Simulation summary

La4Sb2F4BrCl (Pmm2), 2 + 2 superlattice | GGA-PBE | average distance between Br and its 9 nearest neighbours: 3.205 Å